Simulation summary

| compound | symmetry | system | method | remark | result |
|---|---|---|---|---|---|
| alpha-quartz SiO2 | P3221 | C on O's site next to N on O's site, charge 0, C1 symmetry, atom: the defect's N, with 1 C and 2 Si as neighbours | r2SCAN | - | Einstein wavenumber ν̃_E in the stiffest direction with the remaining atoms held fixed 865 cm⁻¹; single-atom vibrational frequency along the axis of intermediate stiffness with all other atoms frozen 805 cm⁻¹; lowest vibrational wavenumber from the single-atom partial Hessian (all other atoms frozen) 405 cm⁻¹ |
| 4H-SiC | P63mc | B on C's site next to Si on C's site, 4H polytype, charge +1, C1 symmetry, atom: the defect's B, with 4 Si as neighbours | PBEsol at r2SCAN's lattice | - | Einstein wavenumber ν̃_E in the stiffest direction with the remaining atoms held fixed 784 cm⁻¹ |
| diamond (C) | - | O_C–Mg_C pair, charge -1, Cs symmetry, atom: the defect's O, with 2 C and 1 Mg as neighbours | HSE06 at r2SCAN's lattice | - | Einstein wavenumber ν̃_E in the stiffest direction with the remaining atoms held fixed 895 cm⁻¹ |
| HfZrO4 | Pc | C on O's site next to Sr on Hf's site, polar orthorhombic phase, Hf and Zr in alternate (001) planes, charge +4, at a 3-fold site of O, C1 symmetry, atom: the defect's C, with 3 O, 1 Sr, 1 Hf and 1 Zr as neighbours | r2SCAN | the structure changed as it relaxed | Einstein wavenumber ν̃_E in the stiffest direction with the remaining atoms held fixed 1339 cm⁻¹; single-atom vibrational frequency along the axis of intermediate stiffness with all other atoms frozen 1249 cm⁻¹; lowest vibrational wavenumber from the single-atom partial Hessian (all other atoms frozen) 768 cm⁻¹ |
| Cu2O | Pn-3m | N on O's site next to N on O's site, charge -1, D2d symmetry, atom: the other of the defect's two N, with 4 Cu as neighbours | r2SCAN | a nearby empty level may soften the modes too much | Einstein wavenumber ν̃_E in the stiffest direction with the remaining atoms held fixed 651 cm⁻¹; single-atom vibrational frequency along the axis of intermediate stiffness with all other atoms frozen 648 cm⁻¹; lowest vibrational wavenumber from the single-atom partial Hessian (all other atoms frozen) 627 cm⁻¹ |
| bromellite (BeO) | - | Li_Be–B_Be pair, charge 0, Cs symmetry, atom: the defect's B, with 4 O as neighbours | RPBE at r2SCAN's lattice | - | Einstein wavenumber ν̃_E in the stiffest direction with the remaining atoms held fixed 896 cm⁻¹ |
| diamond-cubic Ge | Fd-3m | Si_Ge, at the measured lattice, charge 0, Td symmetry, atom: the defect's Si, with 4 Ge as neighbours | r2SCAN | - | Einstein wavenumber ν̃_E in the stiffest direction with the remaining atoms held fixed 349 cm⁻¹; single-atom vibrational frequency along the axis of intermediate stiffness with all other atoms frozen 349 cm⁻¹; lowest vibrational wavenumber from the single-atom partial Hessian (all other atoms frozen) 348 cm⁻¹ |
| Si-I | - | Si_i, charge 0, Cs but nearly C2v symmetry, atom: the defect's Si, with 6 Si as neighbours | RPBE at r2SCAN's lattice | the structure may be metastable in r2SCAN | Einstein frequency along the stiffest axis (all other atoms fixed, 64-site supercell, single k-point) 367 cm⁻¹ |